[DFT (PBEsol)] In4AlP2Sb3 [#44]: lowest zone-center optical phonon frequency (negative if imaginary) = 29.92 cm^-1